According to TASK on r²SCAN geometries, MgZnO2 (Pmc2₁) with 3.12% Mo on the Zn site, 6.6×10²⁰ Mo atoms/cm³ (ordered alloy, periodic array of neutral dopants, at the undoped r2SCAN lattice, site symmetry 1, no spin-orbit coupling) (remark: not checked against measurements; another form is close in energy, and other methods may prefer it; its carriers are neither clearly free nor bound) has a mean energy of the lowest majority-spin Mo d level in the conduction band above the valence band edge of 4.23 eV, a low-energy edge of the first majority-spin molybdenum d level in the conduction band, referenced to the valence band top of 4.18 eV, an E_top(lowest majority-spin Mo d, CB) − E_VBM of 4.27 eV, a fractional occupation of the lowest-energy majority-spin Mo d level in the CB of 42 % and a molybdenum share of the lowest majority-spin Mo d band in the conduction band of 63 %.